First-principles data

O2 Si1 in Fddd, no. 70
functional: DFT (PBEsol)
lattice constant a: 4.738 Å
lattice constant b: 9.484 Å
lattice constant c: 14.80 Å

Cu2InAlO4 in P-3m1, (10-10) surface, 10.6 Å film
functional: r2SCAN+D3(BJ)-ATM
electron affinity: 4.19 eV

Co1 Fe1 Mn2(010) surface in Immm, no. 71, 3.9-Å-thick slab
functional: DFT (PBEsol)
remark: doubtful
mean distance to the nearest neighbour: 2.275 Å
distance between the film's outermost nuclei: 2.676 Å
shortest distance between two atoms: 2.162 Å

ordered Ga$_{0.4}$Al$_{0.6}$P$_{0.6}$As$_{0.4}$ in Imm2, no. 44
functional: DFT-LDA
hole mass (harmonic mean over directions): 0.222 m_e

ordered HfGe$_{0.5}$Si$_{0.5}$O$_{4}$ in I$\bar{4}$, no. 82, neutral vacant O site (VO) (next to 1 Si), 24-atom supercell, elemental reference states
functional: MACE-MPA-0 (machine-learned potential)
defect formation energy: 5.87 eV

ordered CdTe$_{0.75}$Se$_{0.25}$ in R3m, no. 160, neutral vacant Te site (VTe), 32-atom supercell at -3% (111) epitaxial strain
functional: DFT-LDA
mean outward shift of the defect site's first shell of neighbours: -0.423 Å
largest shift of a host atom: 0.821 Å

chalcopyrite CaGeN$_{2}$(110) surface, 3.8-Å-thick slab
functional: PBE+D3(BJ)
electron affinity: 2.64 eV

Ir2 Mo1 Si2 Zr1(010) surface in Pmc2$_{1}$, no. 26, 7.2-Å-thick slab
functional: DFT-LDA
work function: 4.14 eV